compound  system  theory  remark  result
pristine (100) surface of TiN  reaction [C2H5S]* + Ru(EtCp)2 → EtCp* + [C2H5S]Ru(EtCp) (Ru(EtCp)2 = bis(ethylcyclopentadienyl)ruthenium) at a full inhibitor layer of diethyl disulfide (bound by Et2S2 → 2 C2H5S*; 2.8 per nm²), 1.78 nm² cell  optB88-vdW//r2SCAN+rVV10  not checked against measurements; from a constrained structure, not a true saddle; its electronic state is in doubt  barrier height measured from the adsorbed state 5.28 eV
SiOCH model surface of methylated a-SiO2 (2.8 Si-CH3/nm², 1.4 OH/nm²)  reaction C10H23Si* + H2 → C10H24Si + H* at a full inhibitor layer of (dimethylamino)dimethyl(octyl)silane (bound by SiMe2(nOct)(NMe2) + H* → SiC10H23* + C2H7N; 0.7 per nm²), 1.45 nm² cell  ωB97M-V//r2SCAN+rVV10  r2SCAN+rVV10 missed its lab check on layers' densities and losses; crowded by its periodic images; one patch of a glass that a learned potential made; the slab may have a lower form  barrier height measured from the adsorbed state 2.78 eV; transition-state level, with the zero of energy at the separated reactants 2.68 eV
bare Cu(111)  reaction Mo(PhEt)2 → C16H19Mo* + H* (by C-H scission; Mo(PhEt)2 = bis(ethylbenzene)molybdenum), 1.48 nm² cell  optB88-vdW//r2SCAN+rVV10  r2SCAN+rVV10 missed its lab check on barriers; crowded by its periodic images; the adsorbed molecule is an ion; the path was followed in a higher electronic state; the saddle may be that of another motion  barrier height measured from the adsorbed state 1.59 eV
amorphous Si3N4 with 4.3×10¹⁴ cm⁻² NH2 and 4.3×10¹⁴ cm⁻² NH  reaction N-H* + Hf(NMe2)4 → N-Hf(NMe2)3* + HNMe2 (Hf(NMe2)4 = tetrakis(dimethylamido)hafnium) at a full inhibitor layer of pinacolborane (bound by HBpin + H* → BC6H12O2* + H2; 1.7 per nm²), less one molecule per cell,, 1.16 nm² cell  ωB97M-V//r2SCAN+rVV10  not checked against measurements; crowded by its periodic images; its edge-sharing tetrahedra may be unusually reactive; one patch of a glass that a learned potential made; the slab has a lower form  barrier height measured from the adsorbed state 0.33 eV
Si0.5Ge0.5(100)-(2×1) with the dangling bond of each dimer atom saturated by one H  reaction Ge-H* + SiH3Cl → Ge-Cl* + SiH4, 1.22 nm² cell  rev-vdW-DF2//r2SCAN+rVV10  r2SCAN+rVV10 missed its lab check on barriers; one random arrangement of the alloy  barrier height measured from the adsorbed state 1.41 eV; transition-state level, with the zero of energy at the separated reactants 1.14 eV
amorphous HfO2 with 6.7 OH per nm²  reaction C8H18O3P* + H2O → OctPO3H2 + OH* at a full inhibitor layer of octylphosphonic acid (bound by OctPO3H2 + OH* → PC8H17O3* + H* + H2O; 5.0 per nm²), 1.19 nm² cell  HSE06-D3(BJ)//r2SCAN+rVV10  r2SCAN+rVV10 missed its lab check on layers' densities and losses; a higher saddle may lie on the way; an unconfirmed saddle; one patch of a glass that a learned potential made; other bonds change too; the top comes before the co-reactant splits  barrier height measured from the adsorbed state 0.72 eV; transition-state level, with the zero of energy at the separated reactants 0.55 eV
Pt (111), bare  reaction C6H15O3Si* + H2 → Si(nPr)(OMe)3 + H* at a full inhibitor layer of trimethoxy(propyl)silane (bound by Si(nPr)(OMe)3 → SiC6H15O3* + ½ H2; 1.8 per nm²), 1.67 nm² cell  optB88-vdW//r2SCAN+rVV10  r2SCAN+rVV10 missed its lab check on layers' densities and losses; the saddle may be that of another motion  barrier height measured from the adsorbed state 0.33 eV; transition-state level, with the zero of energy at the separated reactants 0.25 eV; largest Ea from a path minimum 0.71 eV
NH2/H-terminated Si(100)-(2×1) (one of each per dimer, all NH2 on the same side of the dimer row)  reaction Si-H* + Ru(EtCp)2 → Si-Ru(EtCp)* + EtCpH (Ru(EtCp)2 = bis(ethylcyclopentadienyl)ruthenium) at a full inhibitor layer of butanethiol (bound by BuSH + NH2* → C4H9S* + NH3; 3.4 per nm²), less one molecule per cell,, 1.18 nm² cell  rev-vdW-DF2//r2SCAN+rVV10  not checked against measurements; a spectator ligand has slipped on or left its metal; an unconfirmed saddle; crowded by its periodic images  barrier height measured from the adsorbed state 2.32 eV
bare W(110)  reaction C2H5S* + H2O → C2H6S + OH* at a full inhibitor layer of diethyl sulfide (bound by Et2S → C2H5S* + C2H5*; 2.7 per nm²), 1.48 nm² cell  optB88-vdW//r2SCAN+rVV10  r2SCAN+rVV10 missed its lab check on layers' densities and losses; the reference surface relaxed to a lower form  barrier height measured from the adsorbed state 0.67 eV; transition-state level, with the zero of energy at the separated reactants 0.33 eV; ΔE, separated reactants → adsorbed products 0.05 eV; reaction energy from the separated reactants to the separated products 1.58 eV; ΔE_rxn (separated reactants → separated products, surface annealed) 1.23 eV; ΔE_des (gaseous product) 1.52 eV